DFT results

Crystal & Symmetry & System & Functional & Calculated band gap [eV] \\
\hline
orthorhombic Ni$_{4}$Fe$_{5}$Si$_{3}$ & Imm2, orthorhombic & - & hybrid DFT (HSE06) & 0.00 \\
SnPt4Te10 & C2/m & at 3 GPa & MVS & 0.00 \\